DFT results

HSE06 on r2SCAN geometries gives an O atom (bonded to 3 In and 1 Ga; 3.56 Å from the defect) at an O vacancy (charge +2; the missing O was bonded to 1 In, 1 Ga and 2 Zn; nearest metals In at 2.4 Å, Zn at 2.4 Å, Ga at 2.6 Å, Zn at 3.0 Å and Zn at 3.2 Å) in amorphous InGaZnO4 (cooled at 270 K/ps) (remark: such values missed their lab check; a learned potential made the glass) a quadrupole coupling C_Q of ¹⁷O of -2.44 MHz.
rev-vdW-DF2 gives the elementary step SiCl2F* → SiCl2* + F* at the Co/Si-terminated (100) surface of CoSi (remark: not checked against measurements) a reaction energy (each species adsorbed separately) of 0.46 eV.
HSE06 ΔSCF on r2SCAN geometries predicts that the nearest metal to an H on metal at an O vacancy holding one H (charge +1) in amorphous indium gallium zinc oxide with an atomic ratio of In:Ga:Zn = 3:1:2 (remark: not checked against measurements; a learned potential made the glass; some sites include a lasting rearrangement of the glass) has a scatter (1σ) of the core-level Zn 2p binding-energy shift (over 8 sites where that is Zn) of 0.19 eV.
harmonic transition-state theory on optB88-vdW//rev-vdW-DF2 predicts that the reaction BH2OC(CH3)(CHC(CH3)(O))* → BHOC(CH3)(CHC(CH3)(O))* + H* on Mo(321) (remark: the same calculation in rev-vdW-DF2 missed its lab check on barriers) has a log10 of the forward rate constant in s⁻¹ (200 °C) of 11.5, a log10 of the forward rate constant in s⁻¹ (300 °C) of 11.8, a log10 of the forward rate constant in s⁻¹ (400 °C) of 12.0, a log10 of the backward rate constant in s⁻¹ (300 °C, per site at unit coverages) of 5.8 and a log10 of the reaction probability per collision from the gas (300 °C) of 0.0.
r2SCAN+rVV10 gives t-ZrO2:Mn (P42/nmc) with 6.25% Mn on the cation sublattice and 3.12% charge-compensating V_O on the O sublattice (unstressed, disorder represented by a single Zr30Mn2O62 quasirandom cell) (remark: this method missed its lab check) a mean static permittivity (at fixed strain) of 40.4, a lowest principal static permittivity (at fixed strain) of 20.6, a middle principal static permittivity (at fixed strain) of 48.7 and a highest principal static permittivity (at fixed strain) of 52.0.
r2SCAN+rVV10 gives a 3-atom Cu cluster on Si(100)-(2×1):H with one H on each dimer atom (most stable isomer lying flat on the surface) (remark: the flat form isn't level) a shortest Cu-Cu distance within the cluster of 2.34 Å, a shortest distance to a surface H atom of 1.68 Å, a net Bader charge on the cluster of 0.08 e, a net Hirshfeld spin moment on the cluster of 0.1 μB and an adhesion energy against the free cluster frozen in this shape (positive if bound) of 4.04 eV.
DFT-r2SCAN predicts that a free-standing 0.99 nm thick (001) film of Ru2Si (space group Pnma, No. 62) ([100] transport at 300 K, 16 atomic layers, two Si-terminated surfaces with an as-cut outer Si–Ru interlayer distance of 0.24 Å) (remark: not checked against measurements) has a ballistic conductance per width (Fermi level shifted by -0.2 eV) of 5.01 G₀/nm, a ballistic conductance per width (Fermi level shifted by -0.1 eV) of 5.08 G₀/nm, a ballistic conductance per width (Fermi level shifted by +0.1 eV) of 5.15 G₀/nm and a ballistic conductance per width (Fermi level shifted by +0.2 eV) of 5.28 G₀/nm.
ωB97M-V//ωB97X-D3(BJ) gives the production of NCO⁻ plus SeCl by dissociative attachment of a free electron to vapor-phase SeCl(NCO) (remark: not checked against measurements) a thermochemical threshold energy at 0 K of -1.05 eV.
ωB97M-V//r2SCAN+rVV10 gives adsorbed GeH4 on a fluorinated wz-ZnO (10-10) surface carrying 11.9 F atoms per nm² (adsorbed without dissociation, 0.75/nm²) (remark: not checked against measurements; the surface is metastable, as it has a lower form) an adsorption energy (negative if bound) of -0.33 eV.
DFT-HSE06 gives a Ti interstitial defect in N2OSi2 (space group Cmc21, No. 36) (remark: a lower state may be missing; this method missed its lab check on levels) a zero phonon line (hole capture at charge +1) of 3.76 eV, a relaxation energy (hole capture at charge +1) of 0.80 eV, a mean phonon energy (hole capture at charge +1) of 81 meV, a lower bound on the Huang Rhys factor (hole capture at charge +1) of 9.9, a classical barrier to nonradiative capture (hole capture at charge +1) of 2.73 eV and an emission peak if radiative (hole capture at charge +1) of 2.96 eV.
RPBE on r2SCAN geometries gives slip by [0001] on (11-20) in AuSn (space group P63/mmc) (between atomic planes 2.18 Å apart) (remark: not checked against measurements) a unstable stacking fault energy (also relaxed sideways) of 356 mJ/m².
PBE0-D3(BJ) gives the gas-phase reaction MoCp(allyl)(CO)2 + NH3 → Mo(allyl)(NH2)(CO)2 + CpH a magnitude of the transition state's imaginary frequency of 968 cm-1, a N-H distance in the transition state (breaking bond) of 1.514 Å, a Mo-C distance in the transition state (breaking bond) of 3.622 Å, a C-H distance in the transition state (forming bond) of 1.274 Å and a Mo-N distance in the transition state (forming bond) of 2.083 Å.
RPBE//rev-vdW-DF2 gives PO/NbSi2(10-12) (Si-terminated) (remark: the same calculation in rev-vdW-DF2 missed its lab check; some starts fell apart, so it may be short-lived) a formation energy (against H2O(g), PH3(g) and H2(g)) of -0.55 eV.
optB88-vdW//rev-vdW-DF2 gives adsorbed CH2CHCC on β-phase Mo2N(001) with a mixed Mo–N termination (remark: the same calculation in rev-vdW-DF2 missed its lab check; the program warned about an electronic state) a formation energy (against CH4(g) and H2(g)) of 3.74 eV.
r2SCAN+rVV10 gives an MFM capacitor at V = 0 (film: Pca21 Hf0.5Zr0.5O2 (111), both electrodes: Ru (0001)) (6 cation planes thick, ordered alloy, hcp Ru strained to fit the film, abrupt single-domain model, polarization counted from cubic fluorite, polarized from bottom to top, with one added O atom in the bottom electrode, one per 45 Å², neutral cell, planes counted from the interface that the polarization points away from) (remark: not checked against measurements) a mean cation Bader charge in cation plane 1 of 2.59 e, a mean cation Bader charge in cation plane 2 of 2.67 e, a mean cation Bader charge in cation plane 3 of 2.67 e, a mean cation Bader charge in cation plane 4 of 2.67 e, a mean cation Bader charge in cation plane 5 of 2.67 e and a mean cation Bader charge in cation plane 6 of 2.52 e.
r2SCAN-D4//ωB97X-D3(BJ) predicts that the gas-phase dissociative electron attachment e⁻ + MnCp2 → MnCp⁻ + Cp (remark: not checked against measurements; a ground state's spin is unsure) has a thermochemical threshold energy at 0 K of 2.61 eV.
ωB97M(2) with measured sublimation enthalpies predicts that the reaction IrCp(CO)2(g) + 23/2 N2O(g) → Ir(s) + 5 CO2(g) + 2 CO(g) + H2(g) + 23/2 N2(g) + 3/2 H2O(g) (remark: the same calculation in ωB97M-V missed its lab check) has a reaction enthalpy at 298 K of -33.75 eV.
DFT-r2SCAN gives an In atom (neighbours O at 2.02, 2.03 and 2.06 Å; H at 1.79 Å; nearest metal Ga at 3.37 Å; 1.79 Å from the defect) at an O vacancy holding one H (charge +1; as H on metal; the missing O was bonded to 3 In; nearest metals In at 1.8 Å, In at 2.2 Å, In at 2.3 Å, In at 3.2 Å and In at 3.6 Å) in amorphous In-Ga-Zn oxide (In:Ga:Zn = 10:1:1) (remark: not checked against measurements; a learned potential made the glass; without the cell's charged background, about 0.2 eV higher per unit of positive charge; with the core hole its sign may differ) an initial-state In 1s binding-energy shift (relative to its element's mean in the defect-free film) of 0.72 eV and an initial-state In 1s binding-energy shift (relative to the same atom without the defect) of 0.62 eV.
r2SCAN ΔSCF on r2SCAN+rVV10 geometries predicts that a C atom (in C5H8O2; bonded to 3 H and C; one of 2 alike) of reacted acetylacetone (enol) (turned into C6H11O2 (with CH3 from the slab, on Si)) on α-cristobalite SiO2(101) surface with 2.4 OSi(CH3)3 and 2.4 OH groups per nm² (at a coverage of 0.61/nm²) (remark: its lab check passed, but had no case like this; one of several forms of this termination; other products may be lower) has a core-level C 1s binding energy (from the vacuum level of the adsorbate-free surface, calibrated to one measured line) of 289.39 eV.
CCSD(T)//ωB97X-D3(BJ) gives gaseous Al(O2CH) (name: (formato)aluminium) (remark: not checked against measurements) a vertical ionization energy of 8.63 eV and an adiabatic ionization energy of 8.30 eV.
PBEsol + Boltzmann transport with a constant mean free path predicts that Pd2Si2Y (space group I4/mmm, No. 139) (DFT-r2SCAN optimised crystal structure) (remark: the same calculation in r2SCAN missed its lab check) has an apparent carrier density from the size of the mean Hall coefficient at 295 K of 10.5 ×10²² cm⁻³ and a Hall mobility at 295 K per nm of mean free path of 0.532 cm²/(V s).
CCSD(T)//ωB97X-D3(BJ) predicts that the gas-phase ion-pair formation e⁻ + LaMe2(OH) → LaMe2⁺ + OH⁻ + e⁻ (remark: not checked against measurements) has a thermochemical threshold energy at 0 K of 8.77 eV.
rev-vdW-DF2 predicts that H transfer from adsorbed CH3CH2CH2CH3 to the Ni/Si-terminated NiSi(010) surface (unit cell with b < a < c) to give CH3CH2CH2CH2* and H* (remark: this method missed its lab check) has an activation barrier from the adsorbed reactant of 1.23 eV and an energy of the transition state relative to the gas-phase reactant of 0.83 eV.
scalar-relativistic PBE0 gives an isolated system of one neutral magnesium atom and one neutral hafnium atom (CM-frame energies, classical scattering off the repulsive wall of the lowest electronic state found) (remark: not checked against measurements) a momentum-transfer cross section (at 100 eV) of 3.83 Å², a momentum-transfer cross section (at 300 eV) of 2.21 Å², a momentum-transfer cross section (at 1000 eV) of 1.12 Å² and a momentum-transfer cross section (at 3000 eV) of 0.566 Å².